Simulation summary

When tetragonal GaAl₆Sb₇ in I-4m2 is calculated with r2SCAN+rVV10, the shear modulus is 33 GPa and the tensile modulus is 82 GPa.
When a monoclinic VO₂(11-1) slab in P2₁/c is calculated with r2SCAN+rVV10, the surface energy per unit area is 0.84 J/m².
We ran r2SCAN+rVV10 on monoclinic Na₃Li₄Ag₂As₃ in Cc and found that its bulk modulus B0 is 47 GPa.
We ran DFT (r2SCAN) on the (100) surface of Ni3Os2Al6 in Immm (no spin) and found that its work function is 4.86 eV.
We ran DFT (r2SCAN) on monoclinic LiLaO₂ in P2₁/c and found that its theoretical bandgap is 4.25 eV.
When hexagonal Hf₄Mo₄C₇N in P6₃mc is calculated with DFT (r2SCAN), the net magnetic moment μ is 0.00 μB per atom.
We ran DFT (r2SCAN) on the (221) surface of Ti2TcSi2 in P4/mbm and found that its work function is 4.37 eV.
We ran hybrid DFT (HSE06) on monoclinic LiMg₄Be₆AlH₂₄ in Cm and found that its theoretical minimum direct band gap is 5.57 eV.
We ran DFT (r2SCAN) on monoclinic Cu₂CdGeSe₂S₂ in C2 and found that its net magnetic moment μ is 0.00 μB per atom.
When rhombohedral Ta₂IrPtGaGe in R3m is calculated with DFT (r2SCAN), the mean atomic volume is 18.0 Å^3/atom.
When tetragonal Pt₅SiSb in P4/mmm is calculated with DFT (r2SCAN), the theoretical bandgap is 0.00 eV.
When hexagonal K₁₃Ag₂P₅ in P6₃/mmc is calculated with hybrid DFT (HSE06), the theoretical bandgap is 1.09 eV.
When tetragonal Sr₅CaSi₂O₁₀ in P4/mcc is calculated with hybrid DFT (HSE06), the theoretical bandgap is 5.45 eV.
When the (100) surface of CuAs2O4 in P42/mbc is calculated with r2SCAN+U+rVV10, the surface energy per unit area is 0.37 J/m².
We ran DFT (r2SCAN) on L21 Co₂NbAl and found that its volumetric mass density is 7.56 g/cm^3, its energy relative to the most stable decomposition products is -123 meV/atom, its cohesive energy (E_coh) is 5.31 eV/atom and its electronic density of states at the Fermi level N(EF) is 0.20 per eV per atom.
When a hexagonal B₂₃C₁₈N₂₃(0001) slab in P-6m2 is calculated with DFT (r2SCAN), the work function is 7.83 eV.
We ran r2SCAN+rVV10 on tetragonal PoS in P4₂/mmc and found that its E_form is 0.06 eV/atom.
When the (100) surface of Bi2W2O9 in Cmc21 is calculated with DFT (r2SCAN), the ionization potential (IP) is 8.23 eV.
When trigonal MgNiO₃ in P-31c is calculated with r2SCAN+rVV10, the volumetric mass density is 4.72 g/cm^3, the energy relative to the most stable decomposition products is 26 meV/atom and the cohesive energy (E_coh) is 4.82 eV/atom.
When orthorhombic AlB₃C₃N₂ in Aem2 is calculated with hybrid DFT (HSE06), the theoretical minimum direct band gap is 1.77 eV.
When rhombohedral GeP₃ in R-3m is calculated with r2SCAN+rVV10, the net magnetic moment μ is 0.00 μB per atom.
We ran r2SCAN+rVV10 on a neutral selenium vacancy (VSe) in monoclinic Na₄AlSe₃ in C2/m and found that its net magnetic moment of the vacancy supercell relative to the pristine supercell is 0.00 μB.
We ran DFT (r2SCAN) on monoclinic NaLiCdGeO₄ in Pc and found that its volumetric mass density is 4.46 g/cm^3, its energy relative to the most stable decomposition products is 10 meV/atom and its cohesive energy (E_coh) is 4.20 eV/atom.
We ran DFT (r2SCAN) on interstitial hydrogen (Hᵢ) in trigonal Sc₂TaC₂ in P-3m1 and found that its H binding energy (one added atom) is 1.03 eV, its V(host + one H atom) − V(host) is -0.8 Å3 and its ΔM_tot of the cell on adding one H atom is 0.00 μB.